The etch step (*Ge)(*GeH)(*Si)Si(OH) + H2O(g) + H2O(g) → (*GeH)(*Si)Si(OH)2 + *GeH + H2O(g) (H2O breaking the Si-Ge back bond, with a second H2O as the proton's relay) on Si0.5Ge0.5(100) surface with OH on the Si atom and H on the Ge atom of every dimer, on alternating sides of the dimer row (Si site with initial bond lengths Si–O 1.66 Å, Si–Si 2.36 Å, Si–Ge 2.39 and 2.47 Å, cleavage of the 2.39 Å bond, 1.22 nm² surface cell) was studied in HSE06-D3(BJ)//r²SCAN+rVV10 (remark: r2SCAN+rVV10 missed its lab check on barriers; a higher saddle may lie on the way; a lower path may exist; one random arrangement of the alloy), where its E(TS) − E(adsorbed reactants) equals 1.89 eV, its barrier height relative to the separated reactants equals 0.62 eV and its reverse activation barrier with respect to the adsorbed final state equals 1.42 eV.

the splitting of surface-bound ZnCl into adsorbed zinc and chlorine atoms on W(110) was studied in rev-vdW-DF2 (remark: this method puts whole depositions too far uphill), where its surface reaction energy ΔE, each adsorbate in its own cell equals -0.53 eV.

Within one-shot HSE06 on r²SCAN+rVV10 orbitals and geometries, a free-standing (101) film of 10 cation layers cut from rutile (P42/mnm) SnO2 (bare) (remark: not checked against measurements) is found to have a surface energy per unit area (mean of both faces) of 1.64 J/m2 and a ΔE vs. bulk rutile (P42/mnm) of 277.6 meV per cation.

Within RPBE on rescaled r²SCAN geometries, an additional O atom in a-Ta50N32O18 (no ZPVE, mean of per-cell values) (remark: not checked against measurements; a learned potential made the glass) is found to have a lowest site solution energy per atom referenced to gaseous O2 in its triplet state of -3.51 eV.

Within RPBE//r²SCAN+rVV10, the etch step *Ga + *OH + HF(g) + H2O(g) → *Ga-F + H2O(g) + H2O(g) (HF turning OH into H2O, with H2O as the proton's relay) on GaAs(110), with one OH on each top Ga and one H on each top As (cell area 1.35 nm²) (remark: not checked against measurements; a better way to the gas may need less; the surface is metastable, as it has a lower form) is found to have a highest overall barrier between any state and a later state, with the desorption step counted of 0.60 eV.

A Sb_Si center in beta-Si3N4 [P63/m, hexagonal] (total spin moment of 0 μB in the +1 charge state and 1 μB in the 0 charge state) was studied in DFT-r2SCAN (remark: one charge is never the lowest (negative U); such energies were too low in their lab check), where its vertical transition energy for radiative electron capture, initial charge state +1 equals 1.16 eV, its vertical photoionization energy for electron emission from charge state 0 equals 3.53 eV, its vertical luminescence energy for valence-band hole capture, initial defect charge 0 equals 1.46 eV and its vertical valence-band-to-defect transition energy, initial charge +1 equals 3.83 eV.

Within optB88-vdW//rev-vdW-DF2, MoBr4* → MoBr3* + Br* on the Si-terminated tetragonal MoSi2(112) surface (remark: the same calculation in rev-vdW-DF2 missed its lab check; it probably has a faster way to split) is found to have a forward activation barrier from the adsorbed reactant of 0.04 eV and a TS energy vs. gas-phase reactant of -2.93 eV.

O_i defect in amorphous In-Zn oxide, cation ratio In:Zn = 2:1 (site forming a peroxide in charge state 0, one O bonded to Zn (2.08 Å) and two In (2.18 and 2.44 Å), the other to two In (2.26 and 2.27 Å)) was studied in DD-PBE0 (remark: a learned potential made the glass; not checked against measurements, and a related check on crystals missed; one site in one model; includes a lasting rearrangement of the glass), where its (2−/0) thermodynamic transition level below the conduction band edge equals 1.08 eV and its (2−/0) thermodynamic transition level above the valence band edge equals 1.51 eV.